Calculated properties

[r2SCAN on HSE06 geometries] rutile tin(IV) oxide in #136, Ni substitutional on Sn (NiSn), defect charge +1, electron spin 1/2, point symmetry close to C_2v: N↑ − N↓ summed over all Ni atoms = -0.01 electrons, N↑ − N↓ summed over all O atoms = 1.04 electrons, N↑ − N↓ summed over all Sn atoms = -0.03 electrons